Within PBEsol, the band of the Si-O stretch of OH bonded to Hf and Si (one mode per cell) at the reacting site after the step O-HfI3* + H2S → O-HfI2(SH)* + HI (earlier: HfI4 binds at O-H and loses I as HI) on (101)-oriented alpha-cristobalite SiO₂ with 4.9 Q3 Si-OH surface sites per nm² (1.6 nm² cell) (remark: not checked against measurements; the product may have lower forms) is found to have an IR band intensity per simulation cell (electric field along the surface normal) of 57 km/mol.